DFT results

Measurements on unstrained F4 K2 Mn1 (K2NiF4 type, I4/mmm) find an ordered moment of 4.54 μB (single crystal, for Mn, 4.2 K, neutron scattering). When F4 K2 Mn1 (I4/mmm) (uniaxial strain ε = +1.5% along [110]) is calculated with DFT (PBEsol), the largest single-site spin moment (m_max) is 4.378 μB, the elastic strain energy is 0.393 meV/atom and the applied uniaxial stress (σ > 0 for tension) is 0.627 GPa. When Ni3AsF12 (Im-3m) is calculated with r2SCAN meta-GGA, the largest single-site spin moment (m_max) is 1.580 μB. When Fe1 O3 Ti1 (R-3) is measured, the ordered moment is 4 μB (for Fe, approximate, neutron diffraction). When Fe1 O3 Ti1 (R3m) is calculated with DFT (PBE), the largest single-site spin moment (m_max) is 3.433 μB. We ran WC on Eu1 Mg2 Sb2 (P-3m1) (at the lattice parameters of CaMg2Sb2) and found that its largest single-site spin moment (m_max) is 6.812 μB. In experiments on unstrained Mn1 S1 (α, Fm-3m), the ordered moment is 5 μB (for Mn, low temperature, neutron diffraction). We ran DFT (PBE) on Mn1 S1 (I-4m2) ((001) in-plane biaxial strain of -2.25%, no out-of-plane cell relaxation) and found that its largest single-site spin moment (m_max) is 3.928 μB, its elastic strain energy is 8.561 meV/atom and its average in-plane stress (tensile positive) is -2.896 GPa. We ran PBE0 on ilmenite-type MnSnO3 and found that its largest single-site spin moment (m_max) is 4.568 μB. When K1 O4 Sr1 V1 (P2_12_12_1) is calculated with r2SCAN meta-GGA, the largest single-site spin moment (m_max) is 0.000 μB. We ran HSE03 on Cl1 Fe1 O1 (P2/c) and found that its largest single-site spin moment (m_max) is 3.875 μB.